Calculated properties

* gaseous PdCp, name: (cyclopentadienyl)palladium: G0W0@ωB97X-D3(BJ)//ωB97X-D3(BJ) (remark: not checked against measurements; a structure keeps a stray imaginary mode) binding energy of occupied level 19 counted down from the HOMO, degenerate levels counted once 26.6 eV
* gaseous IrCp(CO), name: carbonyl(cyclopentadienyl)iridium: G0W0@ωB97X-D3(BJ)//ωB97X-D3(BJ) (remark: not checked against measurements; a ground state's spin is unsure) binding energy of occupied level 19 counted down from the HOMO, degenerate levels counted once 18.5 eV, binding energy of occupied level 20 counted down from the HOMO, degenerate levels counted once 18.6 eV, binding energy of occupied level 21 counted down from the HOMO, degenerate levels counted once 18.6 eV, binding energy of occupied level 22 counted down from the HOMO, degenerate levels counted once 23.2 eV, binding energy of occupied level 23 counted down from the HOMO, degenerate levels counted once 27.7 eV, binding energy of occupied level 24 counted down from the HOMO, degenerate levels counted once 33.8 eV